First-principles data

| crystal | symmetry | system | method | remark | result |
|---|---|---|---|---|---|
| LuI$_3$ | No. 176 | +1.8% shear strain between [0001] and [11-20] | r2SCAN+D3(BJ) | - | direction-averaged hole mass m$_h$ (harmonic mean) 0.479 m_0; total energy per atom referenced to zero strain 0.382 meV atom⁻¹; σ$_{shear}$ 0.153 GPa |
| ZrSn$_2$S$_4$Se$_2$ | No. 8 | +2.4% uniaxial strain along [010], other dimensions held | CAM-B3LYP | - | calculated minimum direct band gap 4.328 eV |
| HfTiMo2N2 | Pm | +6.75% shear strain between [001] and [010] | HSEsol | - | DOS within ~0.2 eV of E$_F$ 0.334 states/eV per atom |
| Ba$_4$CaO$_5$ | No. 87 | - | MACE-MPA-0 (machine-learned potential) | - | incompressibility 66 GPa |
| Co$_3$CuSe$_4$S$_4$ | No. 12 | +4.5% shear strain between [010] and [100] | r2SCAN | - | ⟨d$_{NN}$⟩ 2.275 angstrom; shortest Cu–neighbor distance in the first coordination shell 2.259 angstrom; d$_{max}$ from Cu to its first coordination shell 2.262 angstrom |
| HfV2N3 | P21/m | on the lattice of HfTi2N3 | MACE-MPA-0 (machine-learned potential) | - | Hill-averaged shear modulus G$_H$ 61.47 GPa; modulus of elasticity (Hill average) 162.4 GPa; isotropic Poisson ratio (VRH) 0.321; longitudinal acoustic velocity (polycrystalline average) 5.201 km s⁻¹; speed of sound (shear waves, polycrystal) 2.670 km s⁻¹; Debye temperature from elastic constants 408.6 K |
| GeZrTi$_2$O$_8$ | No. 89 | on the lattice of HfZrTi2O8 | HSE06 | - | calculated minimum direct band gap 1.653 eV |
| Pb$_4$GeSi$_7$ | No. 156 | at 4 GPa | r2SCAN | doubtful: the cell's symmetry or starting geometry may have kept it from a lower structure | cell parameter a 3.713 angstrom; unit-cell edge length c 24.46 angstrom; theoretical density 6.243 g/cc; ⟨d$_{NN}$⟩ 2.477 angstrom; shortest Pb–neighbor distance in the first coordination shell 2.650 angstrom; d$_{max}$ from Pb to its first coordination shell 3.048 angstrom |